DFT results

Within WC, Cs3Rb2CuBiSb (R3m) is found to have a calculated energy gap of 0.58 eV.
Within PBEsol+D3(BJ), ordered Cd0.5Zn0.5Te0.25S0.75 (Cm) is found to have a calculated energy gap of 0.41 eV.